Within DFT-HSE06, Y5ScGa2O2 (space group Amm2) is found to have an atomic volume of 20 Å³ per atom.
Na2UF8 (space group I4/mmm) (+3.6% biaxial strain parallel to (001)) was studied in r2SCAN+D3(BJ)+SOC, where its atomic volume equals 15 Å³ per atom.
Ti2MnCoSb2 (space group R3m) was studied in DFT-PBEsol, where its atomic volume equals 17 Å³ per atom.
Within DFT-PBEsol, Sc2Pt8P (space group P4/mmm) (at 4.5 gigapascals) is found to have an atomic volume of 15 Å³ per atom.